Calculated properties

crystal	symmetry	system	method	volume [Å3/atom]
TiMoSi4	Amm2	ε_biax = +3% in the (001) plane	PET-MAD-S 1.6 (machine-learned potential)	14.3